Computed values

SiO2 on Si0.75Ge0.25(001) strained to Si, Si dangling bond (backed by two Si and one Ge, a model of the Pb1 centre) near the interface, 1.0 Å into the Si0.75Ge0.25 from interface 1, total charge -1, reaction: Si-H + H in a bond of the channel → bare Si + H2 / r2SCAN + transition-state theory with a kT/h prefactor (remark: one path at one site in one model; the bonds that change differ from those named; the reactants have a lower arrangement; the same calculation in HSE06 missed its lab check) / log10(kf/s⁻¹) with zero-point energy correction at 125 °C: 0.3 / log10(kf/s⁻¹) with zero-point energy correction at 400 °C: 5.7
an interstitial H2 molecule in amorphous In-Ga oxide (In:Ga = 1:2), Fermi level at the conduction band minimum, against H2 gas / HSE06 (relaxed in HSE06) (remark: a learned potential made the glass; not checked against measurements) / SD of ΔEf over void-adjacent sites (q = 0, no H₂ dissociation): 0.12 eV
gas-phase reaction Ti(OMe)4 + NH3 → Ti(NH2)(OMe)3 + MeOH / r2SCAN-D4//PBE0-D3(BJ) (remark: not checked against measurements; the saddle lies below the separated products; the barrier from the reactants' complex may be much higher) / Δ‡H (one step, 298 K, from separated reactants): 41.7 kJ mol⁻¹
bare Mo(110), reaction [C4H9S]* + MoOF4 → F* + [C4H9S]MoOF3* at a full inhibitor layer of butanethiol (bound by BuSH → C4H9S* + ½ H2; 5.9 per nm²), 1.54 nm² cell / optB88-vdW//r2SCAN+rVV10 (remark: not checked against measurements; from a constrained structure, not a true saddle; the top may be a constrained point on the way into the layer) / TS energy relative to separated reactants: 0.21 eV
clean Si(001)-2×1, reaction GeH4(g) → GeH3* + H* (dissociative adsorption) at the two atoms of one dimer (bare Si and bare Si), 2.36 nm² cell / transition-state theory on r2SCAN+rVV10 (remark: this method missed its lab check on barriers) / decadic logarithm of the rate per available site in 1/s, from the gas phase over the barrier, at 1 Torr and 400 °C: 3.4 / decadic logarithm of the rate per available site in 1/s, from the gas phase over the barrier, at 1 Torr and 600 °C: 3.3 / decadic logarithm of the rate per available site in 1/s, from the gas phase over the barrier, at 1 Torr and 800 °C: 3.3 / decadic logarithm of the rate per available site in 1/s, from the gas phase over the barrier, at 1 Torr and 1000 °C: 3.3 / log10 k_ads→TS (k in s⁻¹) at 400 °C: 9.9 / log10 k_ads→TS (k in s⁻¹) at 600 °C: 10.4
InGaZnO₄ (amorphous, quench rate = 3 K/ps), Zn atom (neighbours O at 1.91, 2.09 and 2.09 Å; H at 1.60 Å; nearest metal Ga at 2.82 Å; 1.6 Å from the defect) at an O vacancy holding one H (charge -1; as H on metal; the missing O was bonded to 2 In and 1 Zn; nearest metals In at 1.8 Å, In at 1.8 Å, Zn at 2.0 Å, Ga at 3.0 Å and Ga at 3.4 Å) / r2SCAN ΔSCF (remark: not checked against measurements; a learned potential made the glass; metals trap two of the electrons, and in HSE06 such forms are almost never as stable as charge +1; without the cell's charged background, about 0.2 eV higher per unit of positive charge) / Zn 2p core-level shift (CLS) from the mean Zn binding energy in the pristine film: 0.27 eV
gas-phase reaction SbH2Me → SbH2 + Me / ωB97M-V//PBE0-D3(BJ) / bond dissociation enthalpy (BDE) at 298 K: 237.4 kJ mol⁻¹ / Gibbs free energy of reaction at 298 K and 1 bar: 194 kJ mol⁻¹ / Gibbs free energy of reaction at 500 K and 1 bar: 164 kJ mol⁻¹ / Gibbs free energy of reaction at 700 K and 1 bar: 135 kJ mol⁻¹
isolated neutral Ca–Ta diatomic system, head-on impact, CM-frame energies, lowest electronic state obtained / scalar-relativistic ωB97M-V (remark: not checked against measurements; lacks spin-orbit coupling, which matters here) / apsis of the collision at 1 eV: 2.261 Å / apsis of the collision at 3 eV: 1.956 Å / apsis of the collision at 10 eV: 1.637 Å / apsis of the collision at 30 eV: 1.371 Å / apsis of the collision at 100 eV: 1.081 Å
NH₃-assisted In-P hydrolysis step in aqueous etching of InP (modeled by the In(OH)₂(H₂O)-PH₂ cluster), reactants plus 3 explicit H2O, etchant conc. 1 M, hydrolysis route / PBE0-D3(BJ)/SMD//B3LYP-D4 (remark: this method missed its lab check; the metal has fewer neighbors than in many solids, so may react far more easily than its film; the metal may hold too few waters; ωB97M-V's barriers on metals are below measured ones) / largest free energy barrier at 25 °C measured from the reactants or any preceding on- or off-pathway minimum: 102.7 kJ mol⁻¹ / log10 of the pseudo-first-order Eyring rate constant per bond in s⁻¹ at 25 °C and 1 mol/L etchant: -5.2
N₂H₄* → NH₂NH* + H* on Ru(0001) precovered with 5.9 NH/nm², cell cross-section 1.02 nm^2 / r2SCAN+rVV10//rev-vdW-DF2 (remark: not checked against measurements) / reaction energy with each species adsorbed separately: -0.63 eV
amorphous Ta₂O₅ film surface with an areal OH density of 4.7/nm², reaction O-H* + Ru(PhEt)(Et-chd) → O-Ru(PhEt)(Et-chd·H)* (Ru(PhEt)(Et-chd) = (1-ethyl-1,4-cyclohexadiene)(ethylbenzene)ruthenium), simulation cell cross-section 1.27 nm² / HSE06-D3(BJ)//r2SCAN+rVV10 (remark: not checked against measurements; a structure isn't fully relaxed; one patch of a glass that a learned potential made; the path runs on past a lower product; the slab has a lower form) / reaction energy from the separated reactants to the adsorbed products: -1.12 eV
Al(N(CH3)2)F2 adsorbed on Al-terminated γ-TiAl(110) / detailed balance with unit sticking on RPBE//rev-vdW-DF2 (remark: the same calculation in rev-vdW-DF2 missed its lab check on binding energies) / log10 k_des (s⁻¹) at 200 °C: 1.9 / log10 k_des (s⁻¹) at 300 °C: 4.7 / log10 k_des (s⁻¹) at 400 °C: 6.7
unsupported 8-cation-layer ZrO₂ (110) slab cleaved from the tetragonal P42/nmc phase, H₂O adsorbed on both surfaces at 2 per 26 Å² each, indexed to lattice parameters 3.6, 3.6 and 5.2 Å / r2SCAN+rVV10 (remark: not checked against measurements) / energy measured from the monoclinic (P21/c) bulk and a reservoir of free H₂O at 0 K: 14.0 meV per cation / energy of the parent bulk crystal relative to the bulk monoclinic (P21/c) phase: 60.9 meV per cation
In-Ga-Zn oxide (amorphous, 2:1:2 metal atomic ratio), In atom (bonded to 5 O at 2.05 to 2.33 Å), quenched sample no. 3, free of defects / r2SCAN with semicore states (remark: such values missed their lab check, which had only other elements; a learned potential made the glass) / quadrupole coupling constant C_Q of ¹¹⁵In: -321 MHz
β-Si₃N₄ (0001) facet functionalized with NH₂ at 6.0/nm² and NH at 6.0/nm², N atom (in C6H18N3Zr; bonded to 2 C and Zr; accepting an H bond from N; one of 3 alike) of the adsorbed product of the step N-H* + Zr(NMe2)4 → N-Zr(NMe2)3* + HNMe2, coverage 0.67 × 10¹⁴ cm⁻² / r2SCAN on r2SCAN+rVV10 geometries (remark: the product may have lower forms) / ground-state Bader charge of N: -1.30 e / Q_Bader of N (final state, incl. core-hole charge): -1.21 e / Bader electrons gained by the adsorbate upon core-hole creation (overestimates the charge transfer): 0.16 / range (max − min) of N 1s shifts over like atoms in the initial-state approximation: 0.32 eV
N on O's site in amorphous In-Ga-Zn oxide (In:Ga:Zn = 2:1:3), at an O site originally bonded to Ga at 1.86 Å, Zn at 1.95 Å, Ga at 1.95 Å / HISS (remark: a learned potential made the glass; not checked against measurements, and a related check on crystals missed; a single hole may be bound too weakly; one site in one model) / transition level ε(0/+) measured down from the CBM: 0.81 eV / transition level ε(-/0) measured down from the CBM: 1.29 eV / transition level ε(0/+) measured from the VBM: 2.31 eV / transition level ε(-/0) measured from the VBM: 1.83 eV
Hf₀.₅Zr₀.₅O₂ (polar orthorhombic Pca2₁) doped with Mg on 6.25% of the cation sublattice and charge-balanced by vacancies on 3.12% of O sites, stress-free, Hf₁₅Zr₁₅Mg₂O₆₂ SQS supercell, one configuration / LDA (remark: not checked against measurements) / tr(ε∞)/3: 5.16
product complex of the gas-phase reaction HfCpCl3 + Si(CH3)(OSiH3)3 → Hf(CH3)Cl3 + Si(OSiH3)3(cyclo[CHCHCHCHCH]), singlet; second reactant: a molecular model of a methyl; surface modeled: a low-k organosilicate / ωB97M-V//ωB97X-D3(BJ) (remark: not checked against measurements) / ΔH(298 K) relative to separated reactants: 125.7 kJ mol⁻¹
gaseous As(OH)2, name: dihydroxoarsenic / ωB97M-V without VV10//ωB97X-D3(BJ) (remark: not checked against measurements) / average static electronic dipole polarizability: 6.08 Å³
3C-SiC in F-43m, no. 216, P_C, 1E20 defects/cc, defect charge +1, free-carrier scattering off / PBEsol (partly with r2SCAN force constants) + T-matrix and Boltzmann transport (remark: the same calculation in r2SCAN missed its lab check on dopants that give free carriers; the defect's scattering is probably a little low; may not be converged in the phonon mesh) / phonon thermal conductivity at 200 K: 492 W/m·K / phonon thermal conductivity at 400 K: 219 W/m·K / phonon thermal conductivity at 600 K: 145 W/m·K
gaseous Fe(Me-amd)3, Me-amd: N,N'-dimethylacetamidinato / PBE0-D3(BJ) (remark: a ground state's spin is unsure) / energy of the doublet relative to the sextet: 21.4 kJ/mol / energy of the quartet relative to the sextet: 47.0 kJ/mol
gas-phase reaction CoCp(CO)2 → Co(CO)2 + Cp / a collision-limit estimate on PBE0-D3(BJ) (remark: not checked against measurements) / upper-limit estimate of log10(k∞ / s⁻¹) at T = 200 °C: -16.7 / upper-limit estimate of log10(k∞ / s⁻¹) at T = 300 °C: -10.3 / upper-limit estimate of log10(k∞ / s⁻¹) at T = 400 °C: -5.9
In-Ga-Zn oxide (amorphous, 3:1:2 metal atomic ratio), In atom (bonded to 5 O; 3.74 Å from the defect) at an O vacancy (charge +2; the missing O was bonded to 1 In, 1 Ga and 2 Zn; nearest metals Zn at 2.3 Å, In at 2.7 Å, Zn at 2.7 Å, Ga at 2.9 Å and Ga at 3.3 Å) / HSE06 on r2SCAN geometries (remark: such values missed their lab check, which had only other elements; a learned potential made the glass) / quadrupole coupling constant C_Q of ¹¹⁵In: 252 MHz
N-Ga2Al dangling bond near the polar Al₀.₂₅Ga₀.₇₅N/Si₃N₄ interfaces, 1.0 Å into the Al0.25Ga0.75N from interface 2, the N face, (000-1), of Al0.25Ga0.75N against Si3N4, total charge 0, reaction: N• + H2 → N-H + H / r2SCAN+rVV10 (remark: one path at one site in one model; the bonds that change differ from those named; the released atom ends up bonded, not free; an end point may not be fully relaxed; more than one step, with one saddle converged; the path dips below its start; not checked against measurements) / activation barrier in the forward direction: 0.33 eV